Computed values

At the DFT-r2SCAN level, the sodium iridium sulfide Na4IrS4 (C2/m) (remark: not the ground state) shows a magnetic moment of 0.3 Bohr magnetons per atom.